DFT results

- Cs2AuCuSe2 (C2/m), (010) surface, 10.8 Å film: PBEsol E_vac − E_CBM 1.17 eV
- SrMgH4 (Cmc21), (010) surface, 13.3 Å film: sX-LDA E_vac − E_CBM 2.12 eV
- cesium thallium oxide (CsTlO2) (R-3m, #166), (11-20) facet, 5.3 Å thick film: revTPSS E_vac − E_CBM 2.15 eV
- intermetallic SrMgSn (Pnma, #62), (010) facet, 7.3 Å thick film: HSE06 E_vac − E_CBM 3.42 eV
- potassium thallium sulfide (KTlS) (P2_1/m, #11), (100) facet, 11.1 Å thick film: PBEsol E_vac − E_CBM 1.89 eV
- lithium oxide (Li2O), (311) slab, thickness of about 14 Å, with substitution of the outermost Li by Ag: HSE06 E_vac − E_CBM 3.00 eV
- thallium copper zirconium sulfide (Tl2Cu2ZrS4) (C2/m, #12), (010) facet, 3.7 Å thick film: HSE06 E_vac − E_CBM 4.03 eV
- InSbSeTe2, neutral missing Se atom in a sheet, calculated in a cell of 35 atoms: r2SCAN (remark: doubtful) E_vac − E_CBM 4.65 eV
- magnesium cadmium zinc telluride (MgCdZn3Te5) (Imm2, #44), (100) facet, 8.8 Å thick film: HSEsol E_vac − E_CBM 3.32 eV
- Ba2CdB2O6, (100) slab, thickness ≈ 8 Å: PBEsol+SOC E_vac − E_CBM 1.56 eV
- rubidium strontium tin selenide (Rb2SrSn2Se4) (C2/m, #12), (100) facet, 7.9 Å thick film: TM E_vac − E_CBM 3.14 eV
- CaZnPH (P6_3mc, #186), (11-20) facet, 9.9 Å thick film: r2SCAN E_vac − E_CBM 2.75 eV
- barium iodide (BaI4) (P-1, #2), (100) facet, 23.0 Å thick film: r2SCAN+D3(BJ)-ATM E_vac − E_CBM 4.45 eV
- Nb2Sn3S7Se3 (Cm, #8), isolated sheet, 2-layer-thick film: rVV10 (remark: doubtful) E_vac − E_CBM 5.64 eV
- Mg2HgS3 (Fdd2), (010) surface, 6.1 Å film: r2SCAN E_vac − E_CBM 3.60 eV
- strontium zinc phosphide (SrZn2P2) (P-3m1, #164), (11-20) facet, 8.1 Å thick film: optB86b-vdW E_vac − E_CBM 2.97 eV
- Zn3S2Se (P31m, #157), (10-10) facet, 5.8 Å thick film: PBEsol E_vac − E_CBM 3.51 eV
- beryllium cadmium selenide (BeCdSe2) (I-42d, #122), (110) facet, 4.0 Å thick film: LDA E_vac − E_CBM 3.63 eV
- Hf2SnSe6, sheet: r2SCAN+rVV10 E_vac − E_CBM 5.65 eV
- CdInPS (R3m, #160), (11-20) facet, 4.1 Å thick film: HSE03 E_vac − E_CBM 3.43 eV
- mercury zinc sulfide (HgZnS2) (Pna2_1, #33), (010) facet, 15.9 Å thick film: EV93 E_vac − E_CBM 3.88 eV
- PdS (P42/mmc), (101) surface, 9.1 Å film: HSE06 E_vac − E_CBM 4.88 eV
- lanthanum dititanate (La2Ti2O7), (110) slab, about 12 Å thick, orientation given in the ordered crystal's axes, with sulfur in place of the outermost oxygen: mBEEF E_vac − E_CBM 3.45 eV
- Tl2CdGeSe4 (I-42m, #121), (001) facet, 13.4 Å thick film: HSE06 E_vac − E_CBM 5.36 eV
- cadmium mercury zinc telluride (CdHg2Zn2Te5) (I-4m2, #119), (100) facet, 8.9 Å thick film: r2SCAN E_vac − E_CBM 3.98 eV
- sodium magnesium copper fluoride (NaMgCuF6) (P312, #149), (11-20) facet, 5.1 Å thick film: PBEsol E_vac − E_CBM 7.57 eV
- CuTeSeCl (P2_1/c, #14), isolated sheet, thickness 1 layer: r2SCAN+D4 E_vac − E_CBM 4.26 eV
- iridium trifluoride (IrF3) (R-3c, #167), (11-20) facet, 4.9 Å thick film: PBEsol E_vac − E_CBM 6.39 eV
- sodium lutetium oxide (NaLuO2) (R-3m, #166), (10-10) facet, 3.8 Å thick film: r2SCAN E_vac − E_CBM 2.58 eV
- BiF2Cl (Cmcm, #63), (001) facet, 10.8 Å thick film: vdW-DF3-opt1 E_vac − E_CBM 4.85 eV
- alpha-ferric oxide, (11-20) facet, 4.7 Å thick film: r2SCAN E_vac − E_CBM 5.52 eV [experiment: Fe2O3 (α, R-3c): electron affinity 4.5 eV]
- Li2HfBr6 (P-31m), sheet, 2 layers: TM E_vac − E_CBM 3.88 eV